First-principles data

r2SCAN meta-GGA gives TlPb3Se4 (Pm-3m) a net magnetic moment of 0.00 μB/atom.
r²SCAN+rVV10 gives KGaTe2 (potassium gallium telluride) (I-42d) a volume of 35.1 Å³/atom.